Calculations on butanethiol adsorbed on OH-terminated monoclinic HfO2(-111) (2.3 terminal and 2.3 bridging OH nm⁻²) (1.31 nm² cell) with r²SCAN+rVV10 yield a shortest distance from the molecule's S to the surface's Hf of 2.85 Å, a shortest distance from the molecule's H to the surface's O of 1.86 Å and a net Bader charge of the adsorbed molecule of 0.04 e.